r2SCAN on r2SCAN+rVV10 geometries gives a surface Ni atom (bonded to 4 Si, and to C of the adsorbate; 0.3 Å above the adsorbate-free surface's top heavy atom; one of 2 alike) beside intact adsorbed dicobalt hexacarbonyl tert-butylacetylene on clean (010)-oriented NiSi surface (Pnma convention, b shorter than a and c) (coverage 0.44 × 10¹⁴ cm⁻²) (remark: the thin slab distorts; the surface is metastable, as it has a lower form; partly dissociated, with a bond stretched by over 18%; a bond of the surface opens) a Bader charge of Ni (ground state) of -0.18 e, a Bader charge of Ni (with the core hole, counting its charge) of 0.10 e and a range of the initial-state Ni 2p3/2 shifts over the like atoms (highest less lowest) of 0.29 eV.